Simulation summary

[DFT-r2SCAN] amorphous InGaZnO4 (a-InGaZnO4), 13 O atoms (those within 4 Å of the defect) at an O vacancy (charge 0; the missing O was bonded to 2 Ga and 1 Zn; nearest metals Ga at 1.6 Å, Zn at 1.6 Å, Ga at 1.7 Å, Zn at 3.1 Å and In at 3.3 Å) (remark: not checked against measurements; a learned potential made the glass): mean initial-state O 1s binding-energy shift (relative to the same atoms without the defect) = 0.07 eV